Calculated properties

r²SCAN+rVV10 gives Cs5PdO2Se [P4/mmm] a saturation magnetization of 0.036 T and a spin polarization P at the Fermi energy of -100 %.